First-principles data

compound  space group  method  remark  top optical phonon [cm-1]
NbIrGa5  P4/mmm, no. 123  PET-OMat-S (machine-learned potential)  without LO-TO splitting  237